First-principles data

crystal	system	functional	C-F distance [Å]	C-Br distance [Å]	C-I distance (center to ligand) [Å]	Br-C-F angle [degrees]	Br-C-I angle [degrees]	F-C-I angle [degrees]
gaseous CFBrI2	name: bromofluorodiiodomethane	ωB97X-D3(BJ)	1.349	1.922	2.124	108	110	109